Simulation summary

Experimentally, NaTaO3 (perovskite, Pnma) has a band gap of 4.0 eV (powder, solid-state synthesis at 850 °C). Within GGA-PBEsol, cubic perovskite sodium tantalate is found to have a theoretical smallest direct gap of 3.014 eV.
ordered Ge1.5Si1.5N4 (R3, No. 146) (-0.75% equibiaxial strain in (0001)) was studied in evGW0@r²SCAN, where its theoretical smallest direct gap equals 5.393 eV.
Within HSE, CsUO3Br (P21/m) (+3% uniaxial strain along [010]) is found to have a theoretical smallest direct gap of 3.508 eV.
ZnGaF5 (Immm) (-3% uniaxial strain along [100]) was studied in r²SCAN, where its theoretical smallest direct gap equals 5.072 eV.
SnGe3Se3Te (Pm, No. 6) was studied in PBE0@PBE, where its theoretical smallest direct gap equals 1.696 eV.
BaSrAl4O4Se4 (C222, No. 21) was studied in r²SCANh, where its theoretical smallest direct gap equals 3.886 eV.
Within r²SCAN, ZnTl3AsSe4 (P1, No. 1) (fixed ZnIn3AsSe4 cell) is found to have a theoretical smallest direct gap of 0.339 eV.
Within evGW@r²SCAN, YGa3B4O12 (R32, No. 155) (under 16 GPa) is found to have a theoretical smallest direct gap of 8.972 eV.
CaHF (P4/nmm) was studied in B1WC, where its theoretical smallest direct gap equals 3.649 eV.
Within OFR2, Sr2ScBiSn2O9 (Cmmm) is found to have a theoretical smallest direct gap of 2.444 eV.
hafnium monoxide (P-62m, No. 189) ([11-20] axis strained uniaxially by -2%) was studied in r²SCAN-L (remark: doubtful: the gap is so narrow that the bands may be crossed or inverted), where its theoretical smallest direct gap equals 0.332 eV.
TeAsCl (P3m1) was studied in DD-PBE0, where its theoretical smallest direct gap equals 1.590 eV.
Within WC, LaTlSe2 (R-3m, No. 166) is found to have a theoretical smallest direct gap of 2.026 eV.
Experimentally, unstrained BaTiO3 (Pm-3m) has a band gap of 3.41 eV (thermal gap from high-temperature equilibrium conductivity (above 600 C), conductivity minimum vs PO2). Within GW (G₀W₀@PBE), cubic perovskite barium titanate (sheared by +4.5% between the [001] and [110] axes) is found to have a theoretical smallest direct gap of 2.924 eV.
Within rev-vdW-DF2, AlInS3 (R3m, No. 160) (remark: doubtful: two programs disagree under rev-vdW-DF2) is found to have a theoretical smallest direct gap of 1.562 eV.
RaP2O6 (P-31m, No. 162) was studied in MS-PBEl, where its theoretical smallest direct gap equals 5.339 eV.
Ca2ZnWO6 (Fm-3m) was studied in HSE06@PBE, where its theoretical smallest direct gap equals 4.894 eV.
ordered Si0.5Ge0.5 (I-4, No. 82) (fixed SiSn cell) was studied in PBE0, where its theoretical smallest direct gap equals 0.256 eV.
Within HSE06+D3, SiNH6F (R3m, No. 160) is found to have a theoretical smallest direct gap of 6.637 eV and a hole mass (harmonic mean over directions) of 1.483 m_e.
Within r²SCAN, MgP4O8 (P-1, No. 2) is found to have a theoretical smallest direct gap of 1.014 eV.
In3Ga2P4As (I-4m2, No. 119) was studied in GGA-PBEsol, where its theoretical smallest direct gap equals 0.557 eV.
GaAlS3 (Cmc2_1, No. 36) (-0.75% equibiaxial strain in (010)) was studied in r²SCAN+D3(BJ), where its theoretical smallest direct gap equals 3.116 eV.
Ag7Zr6F31 (R-3, No. 148) ([11-20] axis strained uniaxially by -1%) was studied in DD-r²SCANH, where its theoretical smallest direct gap equals 6.756 eV.
Within MN12-SX, C8H4N2Se2 (P21/c) (at 1 GPa) is found to have a theoretical smallest direct gap of 3.651 eV.